Computed values

compound & system & functional & mean Bader charge of Al [e] & mean Bader charge of Mg [e] & mean Bader charge of N [e] \\
\hline
cubic (B1) AlN with 18.8% Mg on the cation sublattice and 6.25% compensating vacancies on the N sublattice & relaxed lattice parameters and positions (zero stress), one Al$_{39}$Mg$_9$N$_{45}$ SQS, no configurational averaging & r2SCAN+rVV10 & 2.52 & 1.71 & -2.53 \\